Calculated properties

compound & symmetry & theory & remark & result \\
\hline
Sm$_3$CoAlS$_7$ & P6$_3$, #173 & HSE06 hybrid DFT & 4f levels left out & calculated minimum direct energy gap 1.96 eV \\
RbAgMgS$_2$ & Cmme, #67 & r²SCAN+rVV10 & - & calculated minimum direct energy gap 2.64 eV \\
Y$_2$Nb$_4$Al$_3$N$_3$ & C2/c, #15 & r2SCAN meta-GGA & - & plasma energy 2.12 eV; root mean square (RMS) electron velocity on the Fermi surface 2.43 ×10⁵ m/s; figure of merit ρ$_{0λ}$ 28.9 ×10⁻¹⁶ Ω m²; min. plasma freq. 2.00 eV; maximum plasma energy ħω_p 2.31 eV; electrical resistivity times electron mean free path (ρ·λ) for transport along the best axis 24.9 ×10⁻¹⁶ Ω m² \\
CuZn$_4$Al & Fmmm, #69 & r2SCAN meta-GGA & - & average atomic basin volume of copper from Bader analysis 16.4 Å3; average atomic basin volume of zinc from Bader analysis 15.9 Å3; average atomic basin volume of aluminum from Bader analysis 9.8 Å3 \\
Sr6Si2NH & P21/c & r²SCAN+rVV10 & - & energy separation between the two highest valence bands 0.00 eV \\
CaIr$_2$ZnSi & P4/nmm, #129 & r2SCAN meta-GGA & - & 5d-projected electron count per Ir site in the occupied bands 8.4; occupied Ir 5d band centre relative to E$_F$ -2.79 eV; 3d-projected electron count per Zn site in the occupied bands 10; occupied Zn 3d band centre relative to E$_F$ -7.14 eV; 3p-projected electron count per Si site in the occupied bands 2.9; occupied Si 3p band centre relative to E$_F$ -4.30 eV \\
Hf2NbRh & P4/mmm & r2SCAN meta-GGA & - & mean net atomic charge of Hf from Bader analysis 1.10 e; mean net atomic charge of Nb from Bader analysis -0.45 e; mean net atomic charge of Rh from Bader analysis -1.75 e \\
NaCa2PuF8 & I4/mmm & r2SCAN meta-GGA & - & net magnetic moment μ 0.42 μB per atom \\
Cs$_2$KPdF$_6$ & I4/mmm, #139 & r²SCAN shifted to the HSE06 gap & - & optical absorption edge at 1 μm⁻¹ (direct transitions only) 3.45 eV; calculated excess of the optical onset over the energy gap 0.53 eV; optical absorption edge at 10 μm⁻¹ (direct transitions only) 6.05 eV; 589 nm absorption coefficient due to k-conserving transitions 0.00 per μm; limiting efficiency of a 0.5-micrometre-thick solar cell based on the direct absorption spectrum 1.0 % \\
BaAg$_2$GeSeS$_3$ & P1, #1 & r²SCAN+rVV10 & - & barium electric field gradient (V$_{zz}$) -3.34 ×10²¹ V/m²; η of the EFG at Ba 0.37; Ba quadrupolar coupling magnitude 19.1 MHz; position of the highest-frequency peak in the barium NQR spectrum 9.74 MHz; germanium electric field gradient (V$_{zz}$) 1.54 ×10²¹ V/m²; η of the EFG at Ge 0.75 \\
SrIr2Ga5 & Immm & r2SCAN meta-GGA & - & DOS at the Fermi level (SOC included) 0.41 per eV per atom \\
YNi$_4$Al & Cmmm, #65 & r2SCAN meta-GGA & - & 11 component of the elastic stiffness tensor in Voigt notation 239 GPa; 12 component of the elastic stiffness tensor in Voigt notation 95.5 GPa; 13 component of the elastic stiffness tensor in Voigt notation 107 GPa; 22 component of the elastic stiffness tensor in Voigt notation 253 GPa; 23 component of the elastic stiffness tensor in Voigt notation 93.5 GPa; 33 component of the elastic stiffness tensor in Voigt notation 286 GPa \\
CaLaCuIn & F-43m, #216 & r2SCAN meta-GGA & - & bulk modulus B 48 GPa \\
Rb$_2$Np$_2$ZrS$_6$ & C2/m, #12 & HSE06 hybrid DFT & - & calculated minimum direct energy gap 1.43 eV \\
PbDyCuSe$_3$ & Pnma, #62 & r2SCAN meta-GGA & - & mean net atomic charge of Pb from Bader analysis 1.07 e; mean net atomic charge of Dy from Bader analysis 1.86 e; mean net atomic charge of Cu from Bader analysis 0.30 e; mean net atomic charge of Se from Bader analysis -1.07 e \\
Na2ScInSi4O12 & C2 & r²SCAN shifted to the HSE06 gap & - & refractive index along the c axis at 589 nm 1.67; refractive index along the b axis at 589 nm 1.68; n(589 nm) for E ⊥ bc 1.69 \\
Ra2CuTeO6 & No. 12 & r²SCAN+U & - & absolute value of the spin moment μ$_S$ at the Cu site (SOC included) 0.68 μB \\
RaLaNiRuO$_6$ & I-4, #82 & r²SCAN+U & - & hole effective mass in the ab plane 3.5 m0; effective mass of holes in the c direction 3.4 m0 \\
LaMg$_5$In$_7$ & Imm2, #44 & r2SCAN meta-GGA & - & interband ε$_2$ at 3 eV 11; interband ε$_2$ at 5 eV 2.0 \\
La$_4$GaAl$_3$ & Pmm2, #25 & r2SCAN meta-GGA & - & gallium electric field gradient (V$_{zz}$) -1.39 ×10²¹ V/m²; η of the EFG at Ga 0.56; Ga quadrupolar coupling magnitude 5.74 MHz; position of the highest-frequency peak in the gallium NQR spectrum 3.01 MHz \\
BiScTeO$_6$ & P-31c, #163 & HSE06 hybrid DFT & - & calculated bandgap 3.47 eV \\
Tb$_3$Pt$_2$Ga$_9$ & Immm, #71 & r2SCAN meta-GGA & - & bulk modulus B 100 GPa \\
Sr$_5$FeTi$_4$O$_{15}$ & C2/m, #12 & r²SCAN+U & - & average atomic basin volume of strontium from Bader analysis 15.5 Å3; average atomic basin volume of iron from Bader analysis 6.7 Å3; average atomic basin volume of titanium from Bader analysis 6.6 Å3; average atomic basin volume of oxygen from Bader analysis 12.4 Å3 \\
Sr(N3)Br & P21/m & r2SCAN meta-GGA & - & conduction-band effective mass at 5° from the a axis 0.75 m0; electron effective mass along b 1.3 m0; electron effective mass at 5° from the normal to the ab plane 2.0 m0 \\
Sc6Ga2ON & Fm-3m & r2SCAN meta-GGA & - & average atomic basin volume of scandium from Bader analysis 12.0 Å3; average atomic basin volume of gallium from Bader analysis 33.7 Å3; average atomic basin volume of oxygen from Bader analysis 12.0 Å3; average atomic basin volume of nitrogen from Bader analysis 13.8 Å3 \\
CaYZn2 & P4/mmm & r2SCAN meta-GGA & - & calcium electric field gradient (V$_{zz}$) 1.56 ×10²¹ V/m²; η of the EFG at Ca 0.00; Ca quadrupolar coupling magnitude 1.54 MHz; position of the highest-frequency peak in the calcium NQR spectrum 0.330 MHz; yttrium electric field gradient (V$_{zz}$) -2.80 ×10²¹ V/m²; η of the EFG at Y 0.00 \\
Cr2CoIr & I4/mmm & r2SCAN meta-GGA & - & mean net atomic charge of Cr from Bader analysis 0.73 e; mean net atomic charge of Co from Bader analysis -0.11 e; mean net atomic charge of Ir from Bader analysis -1.35 e \\
CsEuAg2Te4 & P4mm & r²SCAN+rVV10 & - & DOS at the Fermi level (SOC included) 0.37 per eV per atom \\
La8As3NSe4 & R-3m & r²SCAN+rVV10 & - & interband ε$_2$ at 0.5 eV 22; interband ε$_2$ at 0.75 eV 12; interband ε$_2$ at 1 eV 4.9; interband ε$_2$ at 1.25 eV 2.5; interband ε$_2$ at 1.5 eV 1.4; interband ε$_2$ at 2 eV 1.2 \\
Y$_2$IrTe & R3m, #160 & r²SCAN+rVV10 & - & interband ε$_2$ at 0.5 eV 0.00; interband ε$_2$ at 0.75 eV 1.0; interband ε$_2$ at 1 eV 7.0; interband ε$_2$ at 1.25 eV 14; interband ε$_2$ at 1.5 eV 14; interband ε$_2$ at 2 eV 9.7 \\
CaBiTeO$_6$ & P-31c, #163 & r2SCAN meta-GGA & - & volume 14.3 Å³/atom \\
Pt6CuGa & Fm-3m & r2SCAN meta-GGA & - & 11 component of the elastic stiffness tensor in Voigt notation 306 GPa; 12 component of the elastic stiffness tensor in Voigt notation 210 GPa; 44 component of the elastic stiffness tensor in Voigt notation 87.8 GPa \\